When PaLi$_{3}$Se$_{4}$ in P2/c is calculated with an optimally tuned hybrid (PBE-based), the tuned amount of Fock exchange in the short range is 34.1 % and the spatial spread of the Wannier orbital on which the hybrid functional is tuned is 2.47 Å².

When InSn6Te8 in R-3 is calculated with r2SCAN+rVV10, the ρ$_{calc}$ is 6.00 g cm⁻³, the formation energy ΔE$_{cp}$ relative to the most competing phases is 100 meV atom⁻¹, the cohesive energy E$_{c}$ is 3.10 eV atom⁻¹ and the total DOS at the Fermi energy is 0.44 per eV per atom.

We ran r2SCAN+U on V$_{2}$NaO$_{4}$ in Pnma and found that its magnetization M is 0.43 Bohr magnetons per atom.

We ran r2SCAN+rVV10 on InSc$_{3}$S$_{6}$ in I4$_{1}$/amd and found that its ρ$_{calc}$ is 3.23 g cm⁻³, its formation energy ΔE$_{cp}$ relative to the most competing phases is 20 meV atom⁻¹ and its cohesive energy E$_{c}$ is 5.19 eV atom⁻¹.

We ran r2SCAN meta-GGA on Os$_{2}$Ti$_{3}$ in P4/mmm and found that its ΔH$_{f}$ is -0.64 eV atom⁻¹.

We ran PET-MAD, by classical dynamics at 300 K on Cu$_{2}$SiTe$_{3}$ in Cc (temperature: 1200) and found that its coefficient of linear thermal expansion (CLTE) at 300 K from MD simulations using a universal machine-learning potential is 11.0 10⁻⁶/K.

When the (001) InGe$_{2}$Sb surface in I$\bar{4}$2d is calculated with DFT (PBEsol), the E$_{surf}$ is 0.53 J m⁻².

We ran HSE06 hybrid DFT on tetragonal trirutile Ta$_{2}$CrO$_{6}$ and found that its calculated energy band gap is 1.02 eV.

When SnNi$_{2}$Ca in P6$_{3}$/mmc is calculated with r2SCAN meta-GGA, the average energy of a set of vacancies is 1.11 eV.

When NaTi$_{2}$As$_{3}$O$_{12}$ in R$\bar{3}$c is calculated with r2SCAN meta-GGA, the r2SCAN high-frequency relative permittivity is 3.66.

When the (110) AlTa$_{3}$ surface in Cmcm is calculated with r2SCAN+rVV10, the E$_{surf}$ is 2.65 J m⁻².

We ran r2SCAN meta-GGA on AgMgLa in P$\bar{6}$2m and found that its ΔH$_{f}$ is -0.27 eV atom⁻¹.

When Ba$_{4}$Ge$_{2}$O in P2$_{1}$/m is calculated with r2SCAN+rVV10, the ρ$_{calc}$ is 4.98 g cm⁻³, the formation energy ΔE$_{cp}$ relative to the most competing phases is 120 meV atom⁻¹, the cohesive energy E$_{c}$ is 4.05 eV atom⁻¹ and the total DOS at the Fermi energy is 0.17 per eV per atom.

We ran r2SCAN meta-GGA on the (100) AlTi$_{6}$C$_{4}$ surface in Pmma (slab: large) and found that its F adsorption energy (r2SCAN) is -3.266 eV.

When KTaP$_{2}$O$_{8}$ in C2/m is calculated with HSE06 hybrid DFT, the calculated minimum direct energy gap is 5.10 eV.

When Pr$_{2}$PbI$_{2}$ in R$\bar{3}$m is calculated with HSE06 hybrid DFT (remark: 4f levels left out), the calculated energy band gap is 0.31 eV.

We ran r2SCAN meta-GGA on NbCu$_{2}$NaS$_{4}$ in Ama2 and found that its ρ$_{calc}$ is 3.22 g cm⁻³, its formation energy ΔE$_{cp}$ relative to the most competing phases is 24 meV atom⁻¹ and its cohesive energy E$_{c}$ is 4.28 eV atom⁻¹.

When the (01$\bar{1}$) Magnéli phase V$_{6}$O$_{11}$ surface is calculated with r2SCAN meta-GGA, the E$_{surf}$ is 1.21 J m⁻².

When La2Ag5Al5 in Pmmm is calculated with DFT (PBEsol), the bulk modulus K is 95 GPa.

When IrZrHf in Pnma is calculated with r2SCAN meta-GGA, the calculated energy band gap is 0.00 eV.

We ran HSE06 hybrid DFT on Pb$_{2}$Rb$_{2}$Se$_{3}$ in P2$_{1}$/c and found that its calculated energy band gap is 1.62 eV.

We ran r2SCAN meta-GGA on Ga$_{3}$CoZr$_{3}$ in C2/m and found that its ρ$_{calc}$ is 7.18 g cm⁻³, its formation energy ΔE$_{cp}$ relative to the most competing phases is 38 meV atom⁻¹, its cohesive energy E$_{c}$ is 4.93 eV atom⁻¹ and its total DOS at the Fermi energy is 0.52 per eV per atom.

We ran r2SCAN meta-GGA on the (021) surface of MgPt3O6 in Cmmm and found that its non-dissociative H$_{2}$O adsorption energy E$_{ads}$ with the chosen functional is -1.15 eV.

When Bi$_{2}$BaO$_{4}$ in C2/m is calculated with G0W0 from r2SCAN, the calculated minimum direct gap minus fundamental gap from G0W0, excluding exciton binding is 0.02 eV.